Simulation summary

When Cd2 O4 Pb1 (amorphous) is measured, the optical gap is 1.8 eV.
Task: estimate the r²SCAN result for Cd2 O4 Pb1 [Pbam].
Answer: calculated electronic band gap 0.24 eV

Task: estimate the revTPSS result for Mg6 S1 Se4 Te1 [C2/m].
Answer: calculated electronic band gap 1.71 eV

Task: estimate the GW (G₀W₀@r2SCAN) result for F6 Pb1 Rb1 Rh1 [F$\bar{4}$3m].
Answer: calculated electronic band gap 4.11 eV

Q: What does MN12-SX give for Cl6 K1 Na2 Y1 [R3] (+1.5% biaxial strain in the (0001) plane)?
A: The calculated electronic band gap is 6.08 eV.